DFT results

formula	case	method	remark	result
a-HfO2 (6.7 OH/nm²)	HfCl4 adsorbed on a full inhibitor layer of 1,2,4-triazole (bound by triazole + OH* → C2H2N3* + H2O; 4.2 per nm²), less one molecule per cell,, 10 Pa gas pressure, 1.19 nm² cell	transition-state theory on rev-vdW-DF2//r2SCAN+rVV10	not checked against measurements; one patch of a glass that a learned potential made; the adsorbed precursor has a lower state, perhaps behind a barrier; with estimated vibrations	log₁₀ of the equilibrium fractional surface coverage of the undissociated molecule at 250 °C, reactions excluded -1.7
bare TiN(100)	MoCl5 adsorbed on a full inhibitor layer of iodoethane (bound by EtI → C2H5* + I*; 1.7 per nm²), less one molecule per cell,, 1.78 nm² cell, gas at 10 Pa	transition-state theory on r2SCAN+rVV10	not checked against measurements; its electronic state is in doubt; the inhibitors move aside, over an unknown barrier; with estimated vibrations	log₁₀ of the equilibrium fractional surface coverage of the undissociated molecule at 400 °C, reactions excluded 0.0
bare Cu(111)	tricarbonyl(trimethylenemethane)ruthenium adsorbed on a full inhibitor layer of butyl(dimethylamino)dimethylsilane (bound by SiMe2(nBu)(NMe2) → SiC8H20N* + ½ H2; 1.3 per nm²), less one molecule per cell,, 1.48 nm² cell, gas at 10 Pa	transition-state theory on r2SCAN+rVV10	not checked against measurements; with estimated vibrations	log₁₀ of the equilibrium fractional surface coverage of the undissociated molecule at 250 °C, reactions excluded -2.4
a-SiO2 (4.1 OH/nm²)	Co(CO)3(NO) adsorbed on a full inhibitor layer of (dimethylamino)trimethylsilane (bound by SiMe3(NMe2) + H* → SiC3H9* + C2H7N; 2.8 per nm²), 10 Pa gas pressure, 1.45 nm² cell	transition-state theory on HSE06-D3(BJ)//r2SCAN+rVV10	not checked against measurements; its electronic state is in doubt; one patch of a glass that a learned potential made; the slab has a lower form; with estimated vibrations	log₁₀ of the equilibrium fractional surface coverage of the undissociated molecule at 250 °C, reactions excluded -9.0